At the r²SCAN level, Y2PSe in R-3m shows a ħω_p,a of 4.9 eV and a plasma energy along the c axis of 3.8 eV.